Computed values

Compound & Symmetry & Theory & Mean distance from Ac to its 7 nearest neighbours [Å] & Mean distance from Lu to its 7 nearest neighbours [Å] \\
\hline
Ac3LuO6 & Cm & PBEsol & 2.581 & 2.516 \\